Relaxed structures from a DFT study of NiCl2 adsorbed on Ni-terminated δ-Ni2Si(100) (axes b < a < c) precovered with 7.6 CH3 per nm²

They can include metastable forms and reference structures, such as a clean host or a free molecule. Learned potentials proposed many of the starting structures, and made any amorphous part.

A slab (C8Cl2H24Ni49Si24), relaxed in rev-vdW-DF2 with the first 32 atoms held:
107
Lattice="10.2355 0 0 -0.551 10.2207 0 0 0 25" pbc="T T F"
Ni 0.311 1.679 6
Ni 7.85 4.234 6
Ni 5.154 6.789 6
Ni 2.457 9.344 6
Ni 4.737 0.949 6.646
Ni 2.041 3.504 6.646
Ni 9.58 6.059 6.646
Ni 6.883 8.614 6.646
Si 9.008 0.055 6.872
Si 6.311 2.61 6.872
Si 3.615 5.165 6.872
Si 0.918 7.72 6.872
Si 2.542 1.332 7.232
Si -0.155 3.887 7.232
Si 7.384 6.443 7.232
Si 4.687 8.998 7.232
Ni 8.507 2.226 7.459
Ni 5.81 4.782 7.459
Ni 3.114 7.337 7.459
Ni 0.417 9.892 7.459
Ni 6.777 0.401 8.104
Ni 4.081 2.956 8.104
Ni 1.384 5.511 8.104
Ni 8.923 8.067 8.104
Ni 0.762 2.154 8.508
Ni 8.3 4.709 8.508
Ni 5.604 7.264 8.508
Ni 2.907 9.819 8.508
Ni 9.268 0.329 9.154
Ni 6.571 2.884 9.154
Ni 3.874 5.439 9.154
Ni 1.178 7.994 9.154
Si 4.987 1.206 9.277
Si 2.272 3.761 9.29
Si 7.137 8.879 9.302
Si 9.831 6.331 9.35
Si 6.063 5.057 9.739
Si 3.382 7.601 9.726
Si 8.741 2.49 9.776
Si 0.665 10.118 9.806
Ni 2.781 1.575 9.922
Ni 0.083 4.155 9.954
Ni 7.635 6.705 9.964
Ni 4.928 9.261 9.954
Ni 7.191 0.831 10.549
Ni 4.529 3.409 10.544
Ni 1.822 6.033 10.595
Ni 9.354 8.493 10.587
Ni 0.381 1.743 10.959
Ni 7.857 4.315 11.015
Ni 5.2 6.802 11.061
Ni 2.509 9.25 11.104
Ni 4.716 0.951 11.518
Ni 2.028 3.504 11.535
Ni 6.852 8.589 11.522
Ni 9.565 6.047 11.608
Si 3.626 5.148 11.782
Si 6.264 2.576 11.965
Si 8.348 10.185 12.069
Ni 8.477 2.181 12.161
Si 0.911 7.663 12.157
Si 2.54 1.32 12.262
Si -0.131 3.892 12.322
Si 4.665 9.041 12.321
Ni 0.34 9.883 12.253
Si 7.377 6.463 12.353
Ni 5.822 4.735 12.473
Ni 3.17 7.253 12.593
Ni 4.072 2.95 12.911
Ni 6.814 0.439 13.041
Ni 1.351 5.491 13.009
Ni 9.026 8.107 13.078
H 8.482 2.424 13.946
C 9.384 3.09 13.916
H 0.841 0.202 14.038
C 1.799 0.776 13.964
Ni 3.608 5.084 13.98
C 7.301 7.16 14.199
H 3.561 9.691 14.233
C 4.651 9.809 14.214
H 6.206 7.194 14.316
H 1.575 1.743 14.429
H -0.055 2.553 14.441
C 6.347 4.357 14.361
H 7.406 4.611 14.429
H 7.613 8.205 14.417
H 5.347 0.652 14.489
H 9.06 3.936 14.527
H 2.533 0.251 14.587
H 6.201 3.322 14.686
C 7.79 0.503 14.798
H 8.879 0.621 14.813
C -0.282 8.341 14.831
C 0.804 5.345 14.882
Cl 3.572 7.072 14.864
H 0.812 8.393 14.856
H 5.783 5.015 15.039
H -0.279 5.501 14.958
H 7.737 6.506 14.962
H 5.091 9.148 14.964
Cl 3.601 3.117 15.082
H 7.335 1.357 15.328
H 1.075 4.365 15.297
H 9.529 9.232 15.316
H 6.976 9.803 15.336
H 1.321 6.138 15.431
H 9.632 7.447 15.379

A slab (C8Cl2H24Ni49Si24), relaxed in rev-vdW-DF2 with the first 32 atoms held:
107
Lattice="10.2355 0 0 -0.551 10.2207 0 0 0 25" pbc="T T F"
Ni 0.311 1.679 6
Ni 7.85 4.234 6
Ni 5.154 6.789 6
Ni 2.457 9.344 6
Ni 4.737 0.949 6.646
Ni 2.041 3.504 6.646
Ni 9.58 6.059 6.646
Ni 6.883 8.614 6.646
Si 9.008 0.055 6.872
Si 6.311 2.61 6.872
Si 3.615 5.165 6.872
Si 0.918 7.72 6.872
Si 2.542 1.332 7.232
Si -0.155 3.887 7.232
Si 7.384 6.443 7.232
Si 4.687 8.998 7.232
Ni 8.507 2.226 7.459
Ni 5.81 4.782 7.459
Ni 3.114 7.337 7.459
Ni 0.417 9.892 7.459
Ni 6.777 0.401 8.104
Ni 4.081 2.956 8.104
Ni 1.384 5.511 8.104
Ni 8.923 8.067 8.104
Ni 0.762 2.154 8.508
Ni 8.3 4.709 8.508
Ni 5.604 7.264 8.508
Ni 2.907 9.819 8.508
Ni 9.268 0.329 9.154
Ni 6.571 2.884 9.154
Ni 3.874 5.439 9.154
Ni 1.178 7.994 9.154
Si 4.996 1.213 9.34
Si 2.282 3.765 9.302
Si 9.815 6.324 9.341
Si 7.149 8.878 9.427
Si 8.741 2.427 9.803
Si 6.052 5.045 9.775
Si 3.354 7.597 9.774
Si 0.629 10.143 9.792
Ni 2.789 1.592 9.917
Ni 0.072 4.121 9.931
Ni 7.611 6.679 10.032
Ni 4.938 9.268 9.957
Ni 1.796 5.954 10.541
Ni 9.335 8.483 10.533
Ni 7.162 0.84 10.574
Ni 4.52 3.39 10.559
Ni 0.432 1.778 10.959
Ni 7.907 4.205 11.007
Ni 5.209 6.942 11.023
Ni 2.491 9.424 10.989
Ni 4.688 0.96 11.586
Ni 2.028 3.531 11.568
Ni 9.597 5.935 11.583
Ni 6.987 8.658 11.698
Si 3.578 5.181 11.935
Si 0.871 7.685 11.895
Si 6.32 2.581 12.062
Ni 8.561 2.001 12.216
Ni 5.784 4.795 12.156
Ni 0.267 9.883 12.205
Si 2.481 1.352 12.281
Si -0.079 3.881 12.348
Ni 3.083 7.373 12.265
Si 4.726 8.986 12.33
Si 7.417 6.421 12.415
Ni 4.01 3.012 12.902
Ni 9.045 7.87 12.925
Ni 6.711 0.426 12.97
Ni 1.599 5.588 13.116
Si 8.378 10.06 13.153
H 8.462 2.496 13.936
C 9.368 3.17 13.922
H 2.894 8.043 13.937
C 1.972 0.581 13.973
H 5.685 4.978 14.01
C 6.54 5.713 14.012
H 0.801 9.858 13.992
Ni 5.846 2.277 14.251
C 2.507 7.026 14.266
C 5.02 9.313 14.27
H 2.919 0.284 14.444
H 8.956 4.037 14.456
H 6.119 6.596 14.513
H 1.462 1.317 14.607
H -0.132 2.671 14.558
H 7.288 5.236 14.657
H 5.378 8.364 14.694
H 4.073 9.601 14.745
H 5.755 10.089 14.662
H 1.439 3.673 14.832
C 9.053 7.267 14.787
C 1.399 4.758 14.912
H 9.193 6.186 14.878
H 3.293 6.572 14.879
H 1.642 7.303 14.883
C 9.093 0.026 15.064
Cl 3.944 2.966 15.081
H -0.325 7.781 15.247
H 0.436 5.09 15.32
H 8.133 7.558 15.31
H 8.953 1.058 15.401
H 9.509 9.873 15.425
H 7.756 9.649 15.548
H 2.203 5.082 15.578
Cl 7.02 2.433 16.05

A slab (C8Cl2H24Ni49Si24), relaxed in rev-vdW-DF2 with the first 32 atoms held:
107
Lattice="10.2355 0 0 -0.551 10.2207 0 0 0 25" pbc="T T F"
Ni 0.311 1.679 6
Ni 7.85 4.234 6
Ni 5.154 6.789 6
Ni 2.457 9.344 6
Ni 4.737 0.949 6.646
Ni 2.041 3.504 6.646
Ni 9.58 6.059 6.646
Ni 6.883 8.614 6.646
Si 9.008 0.055 6.872
Si 6.311 2.61 6.872
Si 3.615 5.165 6.872
Si 0.918 7.72 6.872
Si 2.542 1.332 7.232
Si -0.155 3.887 7.232
Si 7.384 6.443 7.232
Si 4.687 8.998 7.232
Ni 8.507 2.226 7.459
Ni 5.81 4.782 7.459
Ni 3.114 7.337 7.459
Ni 0.417 9.892 7.459
Ni 6.777 0.401 8.104
Ni 4.081 2.956 8.104
Ni 1.384 5.511 8.104
Ni 8.923 8.067 8.104
Ni 0.762 2.154 8.508
Ni 8.3 4.709 8.508
Ni 5.604 7.264 8.508
Ni 2.907 9.819 8.508
Ni 9.268 0.329 9.154
Ni 6.571 2.884 9.154
Ni 3.874 5.439 9.154
Ni 1.178 7.994 9.154
Si 9.815 6.299 9.338
Si 7.124 8.868 9.31
Si 4.991 1.212 9.371
Si 2.29 3.757 9.353
Si 8.774 2.485 9.75
Si 6.049 5.053 9.755
Si 3.346 7.624 9.766
Si 0.691 10.148 9.76
Ni 2.82 1.595 9.986
Ni 0.096 4.12 10.026
Ni 7.606 6.69 10.006
Ni 4.942 9.275 9.966
Ni 1.804 5.948 10.542
Ni 9.335 8.5 10.512
Ni 7.176 0.887 10.554
Ni 4.537 3.38 10.579
Ni 0.473 1.706 10.987
Ni 7.94 4.332 10.961
Ni 5.148 6.951 10.991
Ni 2.53 9.457 11.047
Ni 2.075 3.468 11.636
Ni 9.625 6.05 11.619
Ni 6.932 8.6 11.58
Ni 4.815 0.932 11.674
Si 8.999 0.037 11.836
Si 3.6 5.193 11.929
Si 0.891 7.734 11.854
Si 6.331 2.635 12.04
Ni 8.593 2.275 12.09
Ni 5.843 4.878 12.098
Ni 3.05 7.361 12.285
Ni 0.374 9.885 12.285
Si 2.642 1.299 12.445
Si -0.018 3.988 12.432
Si 7.539 6.528 12.424
Si 4.816 8.944 12.448
Ni 6.975 0.44 12.953
Ni 4.118 3.152 12.974
Ni 1.608 5.535 13.114
Ni 9.132 8.089 13.088
H 8.572 2.373 13.907
H 5.702 5.159 13.903
C 6.686 5.699 13.945
H 0.372 0.555 14.027
C 9.418 3.113 13.95
H 2.589 8.169 13.997
Ni 5.906 2.187 14.189
C -0.443 9.716 14.243
C 2.828 0.882 14.341
C 2.28 7.126 14.26
C 4.98 8.565 14.354
H -0.035 2.58 14.502
H 7.372 5.015 14.456
H 4.695 7.519 14.509
H 2.036 10.043 14.483
H 9.007 3.908 14.59
H 6.441 6.534 14.612
H 3.861 1.039 14.672
H 1.296 7.26 14.722
H 6.014 8.699 14.686
H 8.796 9.799 14.695
H 1.567 3.575 14.853
C 1.488 4.663 14.9
H 9.017 6.129 14.869
C 9.009 7.221 14.878
H 2.164 1.49 14.974
H 2.997 6.734 14.985
H 4.329 9.21 14.958
H 0.274 9.328 14.971
Cl 7.238 0.83 15.206
Cl 4.482 3.501 15.185
H 8.08 7.585 15.343
H 0.536 4.967 15.357
H 2.319 5.036 15.504
H -0.385 7.57 15.488

A slab (C8Cl2H24Ni49Si24), relaxed in rev-vdW-DF2 with the first 32 atoms held:
107
Lattice="10.2355 0 0 -0.551 10.2207 0 0 0 25" pbc="T T F"
Ni 0.311 1.679 6
Ni 7.85 4.234 6
Ni 5.154 6.789 6
Ni 2.457 9.344 6
Ni 4.737 0.949 6.646
Ni 2.041 3.504 6.646
Ni 9.58 6.059 6.646
Ni 6.883 8.614 6.646
Si 9.008 0.055 6.872
Si 6.311 2.61 6.872
Si 3.615 5.165 6.872
Si 0.918 7.72 6.872
Si 2.542 1.332 7.232
Si -0.155 3.887 7.232
Si 7.384 6.443 7.232
Si 4.687 8.998 7.232
Ni 8.507 2.226 7.459
Ni 5.81 4.782 7.459
Ni 3.114 7.337 7.459
Ni 0.417 9.892 7.459
Ni 6.777 0.401 8.104
Ni 4.081 2.956 8.104
Ni 1.384 5.511 8.104
Ni 8.923 8.067 8.104
Ni 0.762 2.154 8.508
Ni 8.3 4.709 8.508
Ni 5.604 7.264 8.508
Ni 2.907 9.819 8.508
Ni 9.268 0.329 9.154
Ni 6.571 2.884 9.154
Ni 3.874 5.439 9.154
Ni 1.178 7.994 9.154
Si 4.989 1.199 9.31
Si 2.283 3.768 9.296
Si 9.827 6.327 9.325
Si 7.122 8.876 9.318
Si 6.08 5.042 9.733
Si 8.742 2.502 9.766
Si 3.364 7.579 9.785
Si 0.654 10.146 9.78
Ni 2.795 1.592 9.919
Ni 0.086 4.152 9.945
Ni 7.627 6.702 9.975
Ni 4.911 9.237 9.999
Ni 7.191 0.868 10.526
Ni 4.554 3.435 10.582
Ni 1.812 5.961 10.558
Ni 9.346 8.491 10.552
Ni 0.34 1.753 10.986
Ni 2.508 9.407 10.981
Ni 7.853 4.243 11.084
Ni 5.239 6.749 11.051
Ni 2.029 3.468 11.524
Ni 4.742 0.971 11.567
Ni 9.521 6.023 11.56
Ni 6.854 8.634 11.565
Si 8.957 0.018 11.922
Si 3.605 5.12 11.932
Si 6.301 2.61 12.054
Si 0.821 7.635 12.066
Ni 3.073 7.305 12.239
Ni 0.372 9.854 12.198
Si 2.558 1.295 12.262
Ni 8.509 2.166 12.35
Si -0.177 3.87 12.336
Si 7.338 6.497 12.37
Si 4.718 9.089 12.379
Ni 5.809 4.758 12.575
Ni 4.064 2.932 12.934
Ni 1.382 5.479 12.915
Ni 6.768 0.514 13.012
Ni 8.975 8.11 13.037
C 1.8 0.702 13.938
C 3.861 8.397 13.944
H 0.923 0.006 14.012
H 3.093 7.569 14.009
C 0.139 4.355 14.239
Ni 3.53 4.972 14.158
C 8.711 1.635 14.281
C 7.382 7.209 14.256
H 1.46 1.632 14.407
H 9.794 1.72 14.388
C 6.391 4.387 14.443
H 6.29 7.204 14.37
H 3.341 9.242 14.4
H 7.475 4.545 14.479
H 7.659 8.259 14.505
H 2.589 0.267 14.562
H 9.366 4.568 14.62
H 0.756 5.236 14.604
H 4.624 8.034 14.643
H 8.439 0.649 14.684
C -0.132 8.058 14.703
H 0.957 8.172 14.691
C 6.029 0.481 14.834
H 6.163 3.374 14.783
H 0.57 3.501 14.776
H 4.941 0.533 14.9
H 8.207 2.409 14.872
H 7.832 6.536 14.992
Cl 3.623 2.936 15.079
H 5.888 5.1 15.115
H -0.367 7.087 15.159
H 6.443 1.37 15.327
H 9.674 8.866 15.32
H 5.847 9.794 15.34
Cl 2.801 6.091 15.872

A slab (C8Cl2H24Ni49Si24, net moment 0.4 μB), relaxed in rev-vdW-DF2 with the first 32 atoms held:
107
Lattice="10.2355 0 0 -0.551 10.2207 0 0 0 25" pbc="T T F"
Ni 0.311 1.679 6
Ni 7.85 4.234 6
Ni 5.154 6.789 6
Ni 2.457 9.344 6
Ni 4.737 0.949 6.646
Ni 2.041 3.504 6.646
Ni 9.58 6.059 6.646
Ni 6.883 8.614 6.646
Si 9.008 0.055 6.872
Si 6.311 2.61 6.872
Si 3.615 5.165 6.872
Si 0.918 7.72 6.872
Si 2.542 1.332 7.232
Si -0.155 3.887 7.232
Si 7.384 6.443 7.232
Si 4.687 8.998 7.232
Ni 8.507 2.226 7.459
Ni 5.81 4.782 7.459
Ni 3.114 7.337 7.459
Ni 0.417 9.892 7.459
Ni 6.777 0.401 8.104
Ni 4.081 2.956 8.104
Ni 1.384 5.511 8.104
Ni 8.923 8.067 8.104
Ni 0.762 2.154 8.508
Ni 8.3 4.709 8.508
Ni 5.604 7.264 8.508
Ni 2.907 9.819 8.508
Ni 9.268 0.329 9.154
Ni 6.571 2.884 9.154
Ni 3.874 5.439 9.154
Ni 1.178 7.994 9.154
Si 4.988 1.207 9.309
Si 2.278 3.77 9.321
Si 9.833 6.31 9.318
Si 7.127 8.88 9.313
Si 8.754 2.488 9.784
Si 6.043 5.027 9.776
Si 3.367 7.605 9.779
Si 0.649 10.137 9.776
Ni 2.785 1.589 9.927
Ni 7.629 6.7 9.926
Ni 0.073 4.128 10.011
Ni 4.924 9.249 9.975
Ni 4.495 3.394 10.534
Ni 1.819 5.972 10.516
Ni 9.338 8.503 10.533
Ni 7.205 0.853 10.555
Ni 0.41 1.684 11.032
Ni 7.849 4.335 11.036
Ni 5.255 6.812 11.022
Ni 2.467 9.445 11.028
Ni 4.713 0.961 11.555
Ni 2.041 3.48 11.562
Ni 9.564 6.062 11.556
Ni 6.895 8.591 11.564
Si 8.979 0.021 12.004
Si 6.283 2.585 12.013
Si 3.565 5.13 11.991
Si 0.893 7.677 12.003
Ni 8.517 2.235 12.186
Ni 3.124 7.342 12.183
Si 2.543 1.342 12.348
Si 7.4 6.444 12.343
Si 4.733 9.042 12.346
Si -0.102 3.941 12.414
Ni 5.769 4.768 12.379
Ni 0.396 9.86 12.383
Ni 6.812 0.451 12.911
Ni 1.422 5.552 12.901
Ni 4.17 3.048 12.988
Ni 9.024 8.154 12.991
H 8.645 2.345 14.036
C 9.425 3.161 14.042
H 3.268 7.478 14.013
C 4.041 8.309 14.003
C 2.861 1.642 14.244
C 7.729 6.705 14.238
H 5.791 5.118 14.302
H 0.559 10.046 14.34
C 5.106 4.242 14.397
C -0.18 9.215 14.43
H 6.066 0.783 14.566
H 3.668 2.343 14.614
H 0.039 2.732 14.591
H 8.974 3.972 14.63
H 8.514 7.431 14.602
H 4.881 7.902 14.584
H 3.571 9.125 14.57
H 3.162 0.692 14.707
H 1.945 2.014 14.725
H 8.064 5.747 14.66
C 1.333 5.458 14.845
H 6.819 7.04 14.754
H 4.224 4.633 14.926
H 6.897 9.725 14.863
H 5.63 3.505 15.023
H 0.338 8.419 14.985
H 9.231 9.63 15.03
C 6.931 0.416 15.191
H 1.627 4.461 15.208
H 0.32 5.689 15.208
H 2.035 6.204 15.252
H 7.607 1.23 15.48
Ni 5.448 10.183 16.783
Cl 6.14 8.225 17.029
Cl 5.014 1.788 17.064

A slab (C8Cl2H24Ni49Si24, net moment 1.6 μB), relaxed in rev-vdW-DF2 with the first 32 atoms held:
107
Lattice="10.2355 0 0 -0.551 10.2207 0 0 0 25" pbc="T T F"
Ni 0.311 1.679 6
Ni 7.85 4.234 6
Ni 5.154 6.789 6
Ni 2.457 9.344 6
Ni 4.737 0.949 6.646
Ni 2.041 3.504 6.646
Ni 9.58 6.059 6.646
Ni 6.883 8.614 6.646
Si 9.008 0.055 6.872
Si 6.311 2.61 6.872
Si 3.615 5.165 6.872
Si 0.918 7.72 6.872
Si 2.542 1.332 7.232
Si -0.155 3.887 7.232
Si 7.384 6.443 7.232
Si 4.687 8.998 7.232
Ni 8.507 2.226 7.459
Ni 5.81 4.782 7.459
Ni 3.114 7.337 7.459
Ni 0.417 9.892 7.459
Ni 6.777 0.401 8.104
Ni 4.081 2.956 8.104
Ni 1.384 5.512 8.104
Ni 8.923 8.067 8.104
Ni 0.762 2.154 8.508
Ni 8.3 4.709 8.508
Ni 5.604 7.264 8.508
Ni 2.907 9.82 8.508
Ni 9.268 0.329 9.154
Ni 6.571 2.884 9.154
Ni 3.874 5.439 9.154
Ni 1.178 7.994 9.154
Si 4.975 1.216 9.326
Si 2.295 3.756 9.327
Si 9.818 6.325 9.323
Si 7.137 8.867 9.322
Si 8.739 2.469 9.776
Si 6.062 5.048 9.782
Si 3.345 7.58 9.778
Si 0.669 10.16 9.781
Ni 0.089 4.143 9.926
Ni 4.931 9.254 9.923
Ni 2.771 1.576 10.015
Ni 7.614 6.685 10.013
Ni 7.191 0.835 10.535
Ni 4.513 3.418 10.523
Ni 1.798 5.943 10.534
Ni 9.356 8.527 10.519
Ni 0.312 1.781 11.036
Ni 7.952 4.239 11.028
Ni 5.154 6.89 11.034
Ni 2.558 9.353 11.027
Ni 4.738 0.923 11.566
Ni 2.017 3.505 11.57
Ni 9.582 6.031 11.565
Ni 6.862 8.617 11.563
Si 8.976 0.012 12.017
Si 6.267 2.57 12.002
Si 3.583 5.12 12.023
Si 0.873 7.683 11.996
Ni 5.819 4.785 12.177
Ni 0.426 9.898 12.174
Si 4.692 8.999 12.342
Si 2.59 1.381 12.417
Ni 8.474 2.198 12.386
Si -0.148 3.893 12.359
Si 7.435 6.496 12.408
Ni 3.079 7.307 12.38
Ni 4.115 2.987 12.91
Ni 8.96 8.101 12.904
Ni 6.867 0.489 12.991
Ni 1.471 5.603 12.985
C 1.861 0.593 14.037
H 5.923 4.888 14.021
C 6.712 5.699 14.015
H 0.538 9.991 14.033
C 4.991 9.295 14.237
H 8.58 2.442 14.327
C 0.152 4.182 14.267
H 3.163 7.565 14.329
C 7.851 1.602 14.419
C 2.432 6.726 14.416
H 2.709 0.177 14.599
H 1.398 1.407 14.612
H 0.929 4.917 14.621
H 7.553 5.263 14.571
H 6.258 6.503 14.61
H 5.779 10.011 14.614
H 0.475 3.231 14.713
H 9.455 4.522 14.74
H 5.3 8.341 14.692
H 4.067 9.648 14.716
C 8.863 7.983 14.844
C 4.023 2.875 14.851
H 8.357 0.825 15.009
H 6.999 2.017 14.978
H 2.947 5.965 15.021
H 1.575 7.151 14.96
H 4.341 1.883 15.205
H 3.004 3.079 15.212
H 9.154 6.981 15.195
H 7.849 8.211 15.206
H 4.702 3.639 15.265
H 9.561 8.726 15.264
Cl 5.001 6.156 17.145
Ni 5.72 8.072 17.422
Cl 6.404 10.015 17.515

A slab (C8H24Ni48Si24), relaxed in rev-vdW-DF2 with the first 32 atoms held:
104
Lattice="10.2355 0 0 -0.551 10.2207 0 0 0 25" pbc="T T F"
Ni 0.311 1.679 6
Ni 7.85 4.234 6
Ni 5.154 6.789 6
Ni 2.457 9.344 6
Ni 4.737 0.949 6.646
Ni 2.041 3.504 6.646
Ni 9.58 6.059 6.646
Ni 6.883 8.614 6.646
Si 9.008 0.055 6.872
Si 6.311 2.61 6.872
Si 3.615 5.165 6.872
Si 0.918 7.72 6.872
Si 2.542 1.332 7.232
Si -0.155 3.887 7.232
Si 7.384 6.443 7.232
Si 4.687 8.998 7.232
Ni 8.507 2.226 7.459
Ni 5.81 4.782 7.459
Ni 3.114 7.337 7.459
Ni 0.417 9.892 7.459
Ni 6.777 0.401 8.104
Ni 4.081 2.956 8.104
Ni 1.384 5.511 8.104
Ni 8.923 8.067 8.104
Ni 0.762 2.154 8.508
Ni 8.3 4.709 8.508
Ni 5.604 7.264 8.508
Ni 2.907 9.819 8.508
Ni 9.268 0.329 9.154
Ni 6.571 2.884 9.154
Ni 3.874 5.439 9.154
Ni 1.178 7.994 9.154
Si 4.991 1.201 9.324
Si 2.279 3.771 9.325
Si 9.833 6.312 9.324
Si 7.121 8.881 9.325
Si 8.759 2.493 9.78
Si 6.04 5.024 9.78
Si 3.366 7.603 9.78
Si 0.647 10.135 9.78
Ni 2.784 1.588 9.923
Ni 7.626 6.698 9.923
Ni 0.076 4.131 10.014
Ni 4.918 9.241 10.014
Ni 7.21 0.858 10.523
Ni 4.491 3.389 10.532
Ni 1.816 5.968 10.523
Ni 9.333 8.499 10.532
Ni 0.415 1.691 11.03
Ni 7.856 4.337 11.032
Ni 5.257 6.801 11.03
Ni 2.463 9.447 11.032
Ni 4.713 0.953 11.568
Ni 2.046 3.478 11.568
Ni 9.555 6.063 11.568
Ni 6.888 8.588 11.569
Si 8.963 0.021 12.008
Si 6.283 2.566 12.009
Si 3.57 5.132 12.007
Si 0.889 7.675 12.009
Ni 8.518 2.236 12.172
Ni 3.125 7.347 12.172
Si 2.55 1.34 12.352
Si -0.104 3.942 12.412
Ni 5.781 4.754 12.368
Si 7.392 6.45 12.353
Si 4.739 9.052 12.412
Ni 0.388 9.864 12.368
Ni 6.814 0.441 12.909
Ni 1.421 5.551 12.909
Ni 4.175 3.053 12.989
Ni 9.017 8.163 12.989
H 8.63 2.342 14.036
C 9.401 3.165 14.04
H 3.237 7.452 14.035
C 4.008 8.275 14.04
C 2.829 1.628 14.266
H 5.913 4.944 14.347
C 7.671 6.739 14.267
H 0.527 10.047 14.347
C 5.171 4.12 14.436
C -0.219 9.226 14.436
H 3.583 2.385 14.62
H 0.015 2.755 14.604
H 8.939 3.985 14.606
H 8.424 7.497 14.621
H 4.857 7.864 14.604
H 3.545 9.095 14.607
H 3.165 0.684 14.718
H 1.882 1.95 14.722
H 8.007 5.795 14.719
H 6.723 7.061 14.721
C 6.724 0.345 14.855
C 1.333 5.455 14.855
H 5.677 3.325 15.005
H 4.33 4.544 15.007
H 0.284 8.428 15.004
H 9.179 9.654 15.009
H 5.708 0.566 15.218
H 1.629 4.457 15.217
H 0.317 5.678 15.218
H 6.473 9.57 15.217
H 7.417 1.095 15.274
H 2.028 6.202 15.273
